Simulation summary

[rev-vdW-DF2//r2SCAN+rVV10] clean NiAl(110) surface after uptake of 17.3 Br atoms/nm², reaction Br(g) → Br(surface), 0.92 nm² cell (remark: r2SCAN+rVV10 missed its lab check; a rebuilt layer, which a real surface needn't reach): avg. reaction energy, zero to current coverage = -2.52 eV
[DD-RSH-CAM] tetragonal PbTiO₃, substitutional zinc on the titanium site (remark: a further charge may be stable): highest stable charge state = 0.00 e, lowest value of q among the stable charge states = -2 e